1. perovskite polymorph of NaTaO3, (001) thin film at a biaxial misfit strain of 0%, Pnma symmetry, a ≤ b in pseudocubic notation: PBEsol on r2SCAN+rVV10 geometries (remark: not checked against measurements) avg. Na Born effective charge (BEC, aa component) 1.08 e, site-averaged b-axis Born effective charge of sodium 1.07 e, mean Na Born charge Z* parallel to the c axis 1.07 e, avg. Ta Born effective charge (BEC, aa component) 8.32 e, site-averaged b-axis Born effective charge of tantalum 8.30 e, mean Ta Born charge Z* parallel to the c axis 8.30 e